formula	space group	case	functional	nearest-neighbour W–O distance, charge state +3 [Å]	off-centre displacement of the W atom at charge +3 [Å]	nearest-neighbour W–O distance, charge state +1 [Å]	off-centre displacement of the W atom at charge +1 [Å]	nearest-neighbour W–O distance, charge state 0 [Å]	off-centre displacement of the W atom at charge 0 [Å]
rhombohedral LaAlO3	R-3c	W on La's site	DD-RSH-CAM	1.71	0.65	1.98	0.89	2.01	0.84